Calculated properties

r²SCAN run on Cs2PbCl2At2 (I4/mmm, #139), (100)-oriented surface, 5.7 Å film finished: VBM depth below vacuum = 5.52 eV
TM run on FeBi2HfO6 (P2_1/c, #14), (010)-oriented surface, 12.0 Å film finished: VBM depth below vacuum = 4.34 eV
PBEsol run on indium arsenate (InAsO4) (I4_1/amd, #141), (100)-oriented surface, 10.3 Å film finished: VBM depth below vacuum = 7.86 eV
vdW-DF-C09 run on KTO (KTaO3) (R-3, #148), (10-11)-oriented surface, 13.6 Å film finished: VBM depth below vacuum = 5.59 eV
r²SCAN run on CuSnBiSe3 (P2_1/m, #11), (010)-oriented surface, 8.1 Å film finished: VBM depth below vacuum = 5.03 eV
HSE06 run on Pb2CdSeTe2 (C2/m, #12), (110)-oriented surface, 8.3 Å film finished: VBM depth below vacuum = 5.09 eV
HSE06 run on Ag2NiGaF8 (Cmmm, #65), (010)-oriented surface, 3.7 Å film finished: VBM depth below vacuum = 8.05 eV
PBEsol run on La2WO6 (Pmn21), (010) surface, 8.8 Å film finished: VBM depth below vacuum = 6.45 eV
PBEsol+D3(BJ) run on zinc-blende aluminum arsenide, (110)-oriented surface, 4.0 Å film finished: VBM depth below vacuum = 5.70 eV [measured: AlAs (F-43m): ionisation energy = 6 eV]
HISS run on NaAuSe2 (P2_1/c, #14), (010)-oriented surface, 16.7 Å film finished: VBM depth below vacuum = 5.67 eV
HSE06 run on ordered Cd0.5Hg0.5S (Pna2_1, #33), (100)-oriented surface, 10.8 Å film finished: VBM depth below vacuum = 6.28 eV
r²SCAN+rVV10 run on MoTlOI4 (C2, #5), freestanding sheet, 2 layers (remark: not the ground state) finished: VBM depth below vacuum = 5.74 eV
mBEEF run on KTlCl2 (R3m, #160), (11-20)-oriented surface, 4.3 Å film finished: VBM depth below vacuum = 5.99 eV
r²SCAN run on ordered AlP0.25As0.25Sb0.5 (P3m1, #156), (11-20)-oriented surface, 8.3 Å film finished: VBM depth below vacuum = 5.34 eV
HSE06 run on Ge4Si (I41/amd), (101) surface, 11.8 Å film, hydrogen-capped finished: VBM depth below vacuum = 4.68 eV
PBEsol run on ordered SnTe0.25S1.75, freestanding sheet (remark: doubtful) finished: VBM depth below vacuum = 6.22 eV